DFT results

Compound, Space group, Case, Theory, Remark, Magnetization M [μ_B/atom]
orthorhombic CoIn2, Fddd, "(100) slab, 5.2 Å thin film", HISS, -, 0.58
monoclinic MnFe2Pt8, C2/m, "(001) slab, 11.8 Å thin film", r2SCAN+rVV10, -, 1.22
MgFe4Rh5, P4/mmm, -, HSE03, -, 1.86
monoclinic Fe2Zr3Si4, C2/m, "(010) slab, 5.8 Å thin film", r2SCAN meta-GGA, -, 0.52
hexagonal CsMnBr3 (cesium manganese bromide), P63/mmc, -, HSE06 hybrid DFT, not the ground state, 1.00
tetragonal TiVO4, I41md, -, r2SCAN-L, -, 0.17
trigonal LaVN2, P3121, "(10-10) slab, 11.2 Å thin film", HSE06 hybrid DFT, -, 0.33
cubic Co8N, Fm-3m, "(111) slab, 8.2 Å thin film", HSE06 hybrid DFT, "doubtful: the cells may be in different spin or electronic states, so their differences needn't come from the stated change", 1.67
tetragonal Co8AlB3, P422, -, OFR2, -, 0.77
trigonal Ru5Ni3, P3m1, "(11-20) slab, 4.0 Å thin film", r2SCAN meta-GGA, -, 0.61
rhombohedral V3InO6, R3, -, HSE06 hybrid DFT, -, 0.60
orthorhombic CoFe, Cmme, "(010) slab, 7.9 Å thin film", DFT-LDA, -, 2.13